[r2SCAN] ClCsO₃(100) slab in Pmn2₁, 9.8 Å thick: theoretical lowest direct bandgap = 5.809 eV
[EAM (force field)] Ag₂W₃ in Fmmm (remark: without LO-TO splitting): highest phonon wavenumber at q = 0 (without LO–TO splitting) = 223 1/cm
[PBE] AsGa₂P in Pmc2₁: E_f = -0.37 eV atom⁻¹
[PBEsol] TiGeSi in C2/c, (100) surface, 6.4 Å film: average nearest-neighbor distance = 2.553 Å, slab thickness between the outermost nuclei = 4.498 Å, min. internuclear distance = 2.512 Å
[PBE] HfO₄Sn(010) slab in Pnc2, 7.3 Å thick: theoretical electronic band gap = 2.31 eV
[PBE] AsBi₂Cl₃Pb₂Sr₂ in Cm (remark: doubtful: the gap is so narrow that the bands may be inverted): mh* (harmonic average over directions) = 0.824 m₀
[PBEsol] Co₃Ni₂(001) slab in C2/m, 3.9 Å thick: workfunction = 4.51 eV
[PBEsol] alpha-PbF2 in Pnma, In substituting for Pb, 25% In: theoretical largest energy gap near the Fermi level = 2.128 eV, theoretical energy gap between occupied and unoccupied states = 0.000 eV [observed: undoped PbF2 (cubic, Fm-3m): band gap = 5.0 eV]